Crystal & Space group & Case & Theory & Remark & Result \\
\hline
Cu$_{2}$Ca$_{3}$O$_{5}$ & Immm & (010) in-plane biaxial strain of -0.5% & r2SCAN & - & unit-cell edge length a 3.205 Å; unit-cell edge length b 3.820 Å; lattice parameter c 19.75 Å; theoretical density 4.494 g cm⁻³; average nearest-neighbor distance 2.054 Å; minimum distance from O to its nearest neighbors 1.910 Å \\
La2ZrSn2 & Immm & - & OFR2 & doubtful: it includes the strain energy of another functional's geometry & E$_{f}$ -0.6 eV/atom \\
Mo$_{5}$W$_{4}$Nb & P4/mmm & uniaxial strain ∥ [001]: -2% & r2SCAN & - & V/N 16 Å³ per atom \\
Pb2OPo & P4/nmm & - & PBEsol & - & V/N 27 Å³ per atom \\
ScPO$_{4}$ & Cmcm & - & PBEsol & - & lowest Γ-point phonon frequency excluding acoustic modes (imaginary reported as negative) 135.6 1/cm; average ε$_{∞}$ 3.477; mean long-wavelength refractive index 1.865 \\
YbLa2O4I & P4/mmm & - & PBEsol & 4f levels left out & calculated smallest valence-to-conduction band gap at the same k-point 2.689 eV \\
InCa$_{8}$N$_{4}$ & R$\bar{3}$m & - & BLYP & doubtful: the average over energy may be far from the value at the Fermi level itself, and can even change the other way & near-Fermi-level density of states (DOS, window half-width ≈ 0.4 eV) 0.388 states/eV per atom \\
Y$_{4}$SeO$_{2}$ & R$\bar{3}$m & - & PBEsol & - & E$_{f}$ -2.1 eV/atom \\
CrCdKBr$_{6}$ & P312 & (0001) biaxial strain, ε$_{∥}$ = +1%, ε$_{⊥}$ = 0 & DD-PBE0 & - & highest spin moment of any atom 3.055 Bohr magnetons \\
Sc$_{2}$Sr$_{2}$O$_{5}$ & P4/mmm & - & vdW-DF2 & - & V/N 15 Å³ per atom \\
C9H3Cl2NO2S & C2/c & at 3 GPa & HSE06+D3 & doubtful & orientationally averaged effective hole mass (harmonic average) 3.990 mₑ \\
LuScSb & I4/mmm & - & PET-OMat-S (machine-learned potential) & - & lowest Γ-point phonon frequency excluding acoustic modes (imaginary reported as negative) 65.48 1/cm \\
Bi$_{8}$TeSe$_{3}$P$_{2}$ & Pm & - & r2SCAN+D3(BJ) & - & near-Fermi-level density of states (DOS, window half-width ≈ 0.4 eV) 0.335 states/eV per atom \\
ScMgAg2Au3 & C2 & - & r2SCAN & - & theoretical density 11.27 g cm⁻³; average nearest-neighbor distance 2.765 Å; unit-cell edge length a 5.339 Å; unit-cell edge length b 9.879 Å; lattice parameter c 5.501 Å; β (conventional cell) 117.2 ° \\
TiCdK$_{2}$O$_{4}$ & I$\bar{4}$ & - & PBEsol & - & V/N 17 Å³ per atom \\
Pt$_{3}$CoLa$_{2}$Ge$_{4}$ & P$\bar{4}$m2 & FM spin arrangement & optB86b-vdW & doubtful: it includes the strain energy of another functional's geometry & E$_{f}$ -0.9 eV/atom \\
Ga$_{2}$NiFe$_{4}$ & R$\bar{3}$m & - & PET-OMat-S (machine-learned potential) & - & lowest Γ-point phonon frequency excluding acoustic modes (imaginary reported as negative) 127.9 1/cm \\
In$_{3}$Rh$_{2}$Ti$_{3}$ & P$\bar{6}$2m & - & WC & - & near-Fermi-level density of states (DOS, window half-width ≈ 0.2 eV) 0.609 states/eV per atom \\
MnCa$_{2}$Se$_{3}$ & Cmcm & FM spin arrangement & BLYP & - & calculated E$_{g}$ 0.8 eV \\
GdSn3 & Pm-3m & - & PBEsol & not the ground state & lowest Γ-point phonon frequency excluding acoustic modes (imaginary reported as negative) 72.80 1/cm \\
ReMnSr$_{2}$O$_{6}$ & Fm$\bar{3}$m & P = 8 GPa & r2SCAN & doubtful & near-Fermi-level density of states (DOS, window half-width ≈ 0.2 eV) 0.354 states/eV per atom; electron spin polarization in an energy window around E$_{F}$ -20.07 %; highest spin moment of any atom 3.172 Bohr magnetons \\
Re2MoTe6 & P-6m2 & - & r2SCAN+rVV10 & - & V/N 27 Å³ per atom \\
C$_{4}$H$_{4}$N$_{8}$ & P2$_{1}$/c & P = 4 GPa & TASK & - & electron effective mass m* 1.38 mₑ \\
Al3Mo5 & Imm2 & - & PET-OMAD-S (machine-learned potential) & without LO-TO splitting & highest optical phonon frequency at Γ 363 1/cm \\